compound & symmetry & case & method & remark & result \\
\hline
PrFeSi & P4/nmm & (100) surface plane, 4.0 Å film & PBEsol+SOC & doubtful & mean density of states in a window of roughly ±0.2 eV centred on E_F 2.042 states/eV per atom; largest on-site spin moment 1.706 μ_B; max. abs. orbital moment on a single atom 1.201 μ_B \\
YCo2Ge2 & P4/nmm & (100) surface plane, 4.0 Å film & HSE06 hybrid DFT & doubtful & mean density of states in a window of roughly ±0.2 eV centred on E_F 0.578 states/eV per atom \\
TiNb2Ge6 & C222 & - & HISS & - & mean density of states in a window of roughly ±0.2 eV centred on E_F 0.217 states/eV per atom \\
YbPd2Si & - & (010) film, about 10 Å thick, with Ag for the outermost Pd & r2SCAN meta-GGA & doubtful: the average over energy may be far from the value at the Fermi level itself, and can even change the other way & mean density of states in a window of roughly ±0.2 eV centred on E_F 3.094 states/eV per atom \\
Ta2Ni5 & Ibam & (010) surface, 10.9 Å film & DFT (PBEsol) & - & mean density of states in a window of roughly ±0.2 eV centred on E_F 0.906 states/eV per atom \\
MnFe2PdNi2 & P4/mmm & - & r2SCAN+rVV10 & - & mean density of states in a window of roughly ±0.2 eV centred on E_F 0.601 states/eV per atom; spin polarisation near the Fermi level -56.82 %; largest on-site spin moment 3.681 μ_B \\
Pd2Zn5 & - & (100) surface slab, about 13 Å thick & HSE06 hybrid DFT & - & mean density of states in a window of roughly ±0.2 eV centred on E_F 0.301 states/eV per atom \\
Zr8Sn & I4/mmm & - & r2SCAN meta-GGA & - & mean density of states in a window of roughly ±0.2 eV centred on E_F 0.972 states/eV per atom \\